We ran transition-state theory on HSE06-D3(BJ)//r2SCAN+rVV10 on the etch step (*N)SiF3 + HF(g) + H2O(g) → *NH + H2O(g) + SiF4(g) (HF breaking the last Si-N back bond, with H2O as the proton's relay; once the site has reacted with 2 HF; the site also has a dative bond to *NH2) on β-phase Si3N4 (10-10) surface functionalized with NH2 at 4.5 groups/nm² and NH at 4.5 groups/nm² (lateral cell size: 1.32 nm²) (remark: r2SCAN+rVV10 missed its lab check on barriers) and found that its log base 10 of the per-second reaction rate constant of the adsorbed species at 25 °C is -6.9, its log base 10 of the per-second reaction rate constant of the adsorbed species at 250 °C is 1.3 and its log base 10 of the per-second reaction rate constant of the adsorbed species at 600 °C is 5.7.
When an O atom (bonded to 3 Ga at 1.85 to 1.94 Å) (the higher in coupling of 2 such) in a-InGaO (In:Ga = 1:5) (undefected host, quenched structure no. 5) is calculated with r²SCAN (remark: such values missed their lab check; a learned potential made the glass), the ¹⁷O quadrupolar coupling constant C_Q is 6.49 MHz and the electric field gradient asymmetry parameter is 0.31.
We ran rev-vdW-DF2 on an ordered monolayer of the carboxylic acid C7HF5O2 (R-COOH → RCOO* + H*, R = pentafluorophenyl, H* on a surface anion) on bare GaN(10-10) (remark: not checked against measurements; a small difference, which magnifies errors) and found that its energy change per molecule added on taking the packing density from 2.43 to 3.04 per nm² (negative if energy is released) is -3.9 eV and its energy change per molecule added on taking the packing density from 3.04 to 4.06 per nm² (negative if energy is released) is -2.9 eV.
We ran RPBE-D3//r2SCAN+rVV10 on trisilylamine adsorbed on fluorinated rutile SnO2(110), with 4.7 terminal F and 4.7 bridging F per nm² (coverage 0.78 per nm², reacted: 1 of its Si on 2 F, rearranged, and in the adsorbate 1 Si-H bond opened and 1 N-H bond formed) (remark: not checked against measurements; electrons probably enter the slab's conduction band, so it's sensitive to the cell and method; depends on the slab's thickness; other products may be lower) and found that its adsorption energy with surface reaction, referenced to the gas-phase molecule (exothermic negative) is -2.57 eV.
We ran optB88-vdW//rev-vdW-DF2 on SiH3SiH* decomposition to SiH3* and SiH* over the Si-terminated (210) facet of HfSi (lattice parameters ordered b < c < a) (remark: not checked against measurements; an adsorbate has partly split) and found that its reaction energy at infinite separation of the adsorbed species is 0.10 eV.
When an Ir_Ga center in zinc-blende GaP (M_tot = 3 μ_B at q = -1, M_tot = 2 μ_B at q = -2) is calculated with HISS (remark: the spin is unsure; this method missed its lab check), the E(−2/−1) - E_VBM is 2.14 eV and the E_CBM - E(−2/−1) is 0.40 eV.
When the MoO2(OH)-NHMoO2OH + H2O reaction (aq, Mo–N cleavage, cluster model of oxidized Mo nitride surface) (microsolvated by 3 additional waters, hydrolysis in pure water) is calculated with LC-ωPBE-D3(BJ)/SMD//B3LYP-D4 (remark: this method missed its lab check; the metal has fewer neighbors than in many solids, so may react far more easily than its film; the metal may hold too few waters; ωB97M-V's barriers on metals are below measured ones; forms with a further bridge, which can be much lower, were left out), the overall free-energy barrier ΔG‡ (25 °C, largest climb from the reactants or any earlier minimum) is 23.5 kJ mol⁻¹ and the base-10 logarithm of the per-bond Eyring rate (s⁻¹) in neat water at 25 °C is 8.7.
When polar o-phase (Pca21) Hf0.5Zr0.5O2(001) with CoAl(110) top and bottom contacts shorted together (8 cation planes thick, ordered alloy, CsCl-type CoAl strained to fit the film, abrupt single-domain model, polarization counted from cubic fluorite, polarized from bottom to top, with one O vacancy in the outermost layer at the top interface, one per 79 Å², neutral cell) is calculated with LDA on r2SCAN+rVV10 geometries (remark: not checked against measurements; the electrode is strained by up to 6.9%; the defect may be spread over several sites), the formation energy of a vacancy with respect to O2 at 0 K, without correction is 4.30 eV.
We ran rev-vdW-DF2 on an ordered monolayer of the carboxylic acid C19H38O2 (R-COOH → RCOO* + ½ H2, R = octadecyl) on bare RuAl(110) surface (packing density 5.32 molecules/nm², 2 per supercell) (remark: this kind of calculation missed its lab check; r2SCAN+rVV10's magnetism here may be an artefact; such tilts were far too large) and found that its average chain tilt angle with respect to the surface normal is 27 °.
We ran B3LYP-D4/C-PCM on the fifth transition state in the aqueous cleavage of the Si-O bond of SiF3-OHf(OH)3 (a cluster model of a silicate of Hf) by water (3 further explicit waters, in pure water, associative path; at this point: Si-O breaks) and found that its d(Si–O) for the bond to the leaving group is 2.859 Å and its unsigned wavenumber of the imaginary mode is 37 cm⁻¹.
When an In atom (bonded to 5 O and 1 H; to 6 O without the defect; 2.17 Å from the defect) at an O vacancy holding two H (charge +2; as one H on metal and a hydroxyl; the missing O was bonded to 2 In and 1 Ga; nearest metals Ga at 1.9 Å, In at 2.2 Å, In at 2.2 Å, In at 3.4 Å and In at 3.7 Å) in a-InGaO (In:Ga = 2:1) is calculated with HSE06 on r2SCAN geometries (remark: such values missed their lab check, which had only other elements; a learned potential made the glass), the quadrupole coupling constant C_Q of ¹¹⁵In is -347 MHz.
We ran ωB97M-V/C-PCM//B3LYP-D4 on the aqueous cleavage of the Si-Si bond of SiF2-Si on an edge of a ten-atom cage cut from silicon and capped with H, as on a (100) face (a cluster model of silicon) by HF with H3O⁺ (3 further explicit waters, etchant at 1 mol/L, its parts already together, an alternative to the lowest path found, associative path) (remark: this method missed its lab check) and found that its overall free-energy barrier ΔG‡ (25 °C, largest climb from the reactants or any earlier minimum) is 121.9 kJ mol⁻¹.